| crystal | symmetry | case | experiment | method | result |
|---|---|---|---|---|---|
| Fe6Ga2C | P4/mmm | Zn_Ga defect, 12.5% Zn-doped | - | PBEsol | lattice constant a 3.742 Å; lattice constant c 6.967 Å; mean distance from the doped site to its 12 nearest neighbours 2.594 Å; change in volume per atom 0.035 % |
| MgZnO2 | P3m1 | - | - | PBEsol | lattice constant a 3.263 Å; lattice constant c 15.40 Å |
| Zn3In2O6 | R3m | - | - | PBEsol | lattice constant a 3.402 Å; lattice constant c 41.65 Å |
| cinnabar CdTe | P3_121 | - | CdTe (F-43m): density 5.86 g/cm³ (300 K) | PBEsol | lattice constant a 4.523 Å; lattice constant c 10.26 Å; density 6.576 g/cm³; mean distance to the nearest neighbour 2.833 Å; shortest distance between two atoms 2.833 Å |
| Ni2SSe | P4mm | - | - | rev-vdW-DF2 | lattice constant a 3.739 Å; lattice constant c 4.854 Å; density 5.588 g/cm³; mean distance to the nearest neighbour 2.241 Å; mean spacing of the layers 4.854 Å |
| MoN | P6_3/mmc | - | - | r2SCAN | lattice constant a 2.849 Å; lattice constant c 11.41 Å |
| AgInTe2 | I-42d | - | a = 6.46 Å, density 6.12 g/cm³ (chalcopyrite, X-ray) | LDA | lattice constant a 6.362 Å; lattice constant c 12.66 Å; density 6.197 g/cm³; mean distance to the nearest neighbour 2.732 Å; shortest distance between two atoms 2.713 Å |
| CuZnSe2 | R3m | In_Cu defect, substituted fraction x = 1/7 | - | PBE | lattice constant a 3.999 Å; lattice constant c 19.78 Å; mean distance from the doped site to its 4 nearest neighbours 2.632 Å; change in volume per atom 2.798 % |